We ran r²SCAN on the Hf_{In}–N_{O} pair in c-In2O3 (ground-state structure at each charge state q) (remark: not checked against measurements) and found that its defect relaxation volume for q = 0 is 0.3 Å³, its minimum dE_f/dε over defect orientations for biaxial tensile strain in the (001) plane, charge state 0 is -13 meV/%, its upper bound over defect orientations of the formation energy change per unit tensile biaxial strain in the (001) plane, defect charge 0 is 4 meV/%, its dE_f/dε for uniaxial stress ∥ [110] (ε > 0 in tension, q = 0, min. over orientations) is -12 meV/% and its strain sensitivity of the defect formation energy under [110] uniaxial tensile stress, signed maximum over orientations (q = 0) is 5 meV/%.

When a-Ru72Ta18C10 (melt-and-quench method) is calculated with GGA-PBEsol (remark: a learned potential made the glass), the density d is 13.0 g cm⁻³.

When the metal atom (of those within 4 Å) whose 1s level changes most at interstitial H (charge +1) in amorphous phase of In-Ga-Zn-O with 3:1:1 cation stoichiometry is calculated with LAK ΔSCF on r2SCAN geometries (remark: not checked against measurements; a learned potential made the glass), the 1σ scatter in ΔE_B(Ga 2p) over 4 sites where the atom is Ga is 0.13 eV.

When an Y_{Ge} center in rutile GeO2 in P4_2/mnm, no. 136 (charge +1, spin 1, about C2v symmetry, nucleus: Ge with 6 O at 1.88 to 1.92 Å, 4.3 Å from the atom with the most spin, mean of 4 alike) is calculated with PBEsol on HSE06 geometries (remark: not a gapped ground state in this method), the ⁷³Ge quadrupolar coupling constant is 15.8 MHz and the spin density integrated over the atom's Voronoi cell is -0.001 electrons.